DFT results

Compound & Space group & System & Method & Average DOS within approximately ±0.4 eV of the Fermi level [states/eV per atom] & Spin polarisation of the electronic states near the Fermi level [%] & net spin magnetic moment per cell [μ_B] & Largest atomic spin magnetic moment [μ_B] \\
\hline
Al5 Mn2 Sc1 & I4/mmm, #139 & neutral Al$_{Sc}$ center, 32-atom cell & WC & 0.549 & -19.15 & 19.88 & 2.523 \\